Calculations on (0001)-oriented wurtzite-type Al0.86Sc0.14N between Mo-terminated MoN(0001) electrodes at zero bias (8-cation-layer monodomain film, minority cations ordered in zigzag chains, sharp interfaces, NiAs-structure MoN electrodes strained to the film lattice) with r²SCAN+rVV10 (remark: not checked against measurements) yield a minimum principal strain of the electrode matched to the film (tensile positive) of -2.2 % and a first principal strain ε1 of the electrode lattice-matched to the film (tension positive) of -1.9 %.
Calculations on (001)-oriented polar orthorhombic Hf0.5Zr0.5O2 (space group Pca2_1) between short-circuited nitrogen-terminated TiN(111) electrodes (tFE = 4 cation layers, ordered cations, B1-TiN strained to the FE lattice, abrupt monodomain model, P vs. cubic fluorite) with r²SCAN+rVV10 (remark: not checked against measurements) yield a minimum principal strain of the electrode matched to the film (tensile positive) of 1.2 % and a first principal strain ε1 of the electrode lattice-matched to the film (tension positive) of 1.4 %.
Calculations on a shorted capacitor of monoclinic (P21/c) ZrO2 (001) between RuAl(110) electrodes (8 cation planes thick, clamped to the polar phase's lattice, twofold axis a along the polar phase's long axis, CsCl-type RuAl strained to fit the film, abrupt single-domain model) with r²SCAN+rVV10 (remark: not checked against measurements) yield a minimum principal strain of the electrode matched to the film (tensile positive) of 2.1 % and a first principal strain ε1 of the electrode lattice-matched to the film (tension positive) of 3.9 %.
With r²SCAN+rVV10, we obtain for (0001)-oriented wurtzite-type Ga0.67Sc0.33N between Zr(0001) electrodes at zero bias (thickness: 8 cation planes, alloy ordering: zigzag chains of the minority cation, electrodes: hcp Zr strained to the film, domain state: single) (remark: not checked against measurements) a minimum principal strain of the electrode matched to the film (tensile positive) of 2.1 % and a first principal strain ε1 of the electrode lattice-matched to the film (tension positive) of 2.2 %.
Calculations on a shorted capacitor of wurtzite ZnO (0001) between W-ended WN(0001) electrodes (8 cation planes thick, NiAs-type WN strained to fit the film, single domain) with r²SCAN+rVV10 (remark: not checked against measurements) yield a minimum principal strain of the electrode matched to the film (tensile positive) of -1.1 % and a first principal strain ε1 of the electrode lattice-matched to the film (tension positive) of -1.1 %.